TiCuGa2 (C2/m)
functional: PBEsol+DMFT
largest lasting moment of a d shell in the paramagnet: 0.161 μB
largest instantaneous moment of a d shell: 1.654 μB
mass enhancement of the quasiparticles: 1.141

NiAs-type magnesium selenide (P63/mmc, No. 194)
functional: MACE-MPA-0 (machine-learned potential)
energy relative to the wurtzite structure: 26.66 meV/atom

ZrNbTa2Ge2 (P4mm, No. 99)
functional: HSEsol
lowest optical phonon at the zone centre (negative if imaginary): 84.37 cm⁻¹

Ag2HgGeTe4 (I-4)
functional: SG4
remark: without LO-TO splitting
top optical phonon: 209 cm⁻¹

PdIn2 (Fm-3m, No. 225)
functional: PET-OMAD-S (machine-learned potential)
shear modulus (Hill average): 20.22 GPa
Young's modulus (Hill average): 56.03 GPa
elastic constant C11: 108.3 GPa
elastic constant C12: 68.45 GPa
elastic constant C44: 20.41 GPa
Poisson's ratio (Hill average): 0.386

Ti2IrGe5 (C222)
functional: rSCAN
energy of formation: -0.3 eV per atom

Ti3N4 (C2/m)
functional: DFT (PBEsol)
remark: doubtful: two programs disagree under PBEsol
energy of formation: -1.6 eV per atom

AlB2P3 (P3m1, No. 156), -0.75% strain applied along the [0001] axis
functional: HSE06 hybrid DFT
calculated band gap: 0.9 eV